DFT results

According to DFT (PBEsol), monoclinic Ge2Sn2S3Te in Cm, no. 8 has an enthalpy of formation of -0.30 eV atom⁻¹.
At the DFT-LDA level, Ni2CoSi in F-43m (remark: doubtful: it includes the strain energy of another functional's geometry) shows an enthalpy of formation of -0.38 eV atom⁻¹.